r2SCAN meta-GGA predicts that an O atom (bonded to 3 In and 1 Ga; 2.85 Å from the defect) at an O vacancy holding two H (charge 0; as two H on metals; the missing O was bonded to 2 Ga and 1 Zn; nearest metals Ga at 1.9 Å, Zn at 2.1 Å, Ga at 2.2 Å, In at 3.4 Å and Ga at 3.7 Å) in low-density a-InGaZnO$_{4}$ (ρ = 5.24 g/cm³) (remark: such values missed their lab check; a learned potential made the glass; the sign means little, as η is near 1) has a nuclear quadrupole coupling constant C_Q of ¹⁷O of -1.95 MHz and an asymmetry parameter η of the electric field gradient tensor of 0.94.
HSE06 on r2SCAN geometries predicts that an O atom (bonded to 1 In, 1 Ga and 2 Zn; 2.96 Å from the defect) at interstitial H (charge +1; as a hydroxyl; nearest metals In at 2.5 Å, Zn at 2.5 Å, In at 2.7 Å, In at 2.7 Å and Zn at 2.7 Å) in non-crystalline In–Ga–Zn oxide with [In]:[Ga]:[Zn] = 1:1:2 (remark: such values missed their lab check; a learned potential made the glass) has a nuclear quadrupole coupling constant C_Q of ¹⁷O of -2.46 MHz.
r2SCAN with semicore states gives an O atom (bonded to 3 In at 2.08 to 2.10 Å) in non-crystalline In–Ga–Zn oxide with [In]:[Ga]:[Zn] = 4:2:3 (melt-quench model no. 2, without defects) (remark: such values missed their lab check; a learned potential made the glass) a nuclear quadrupole coupling constant C_Q of ¹⁷O of 5.67 MHz.
LAK on r2SCAN geometries predicts that an O atom (bonded to 2 In and 1 Ga; 3.80 Å from the defect) at an O vacancy holding one H (charge +1; as H on metal; the missing O was bonded to 1 In and 2 Ga; nearest metals Ga at 1.8 Å, In at 1.9 Å, Ga at 2.2 Å, Ga at 3.6 Å and Ga at 3.7 Å) in amorphous In-Ga-Zn oxide (In:Ga:Zn = 1:2:1) (remark: such values missed their lab check; a learned potential made the glass; includes a lasting rearrangement of the glass) has a nuclear quadrupole coupling constant C_Q of ¹⁷O of 4.60 MHz.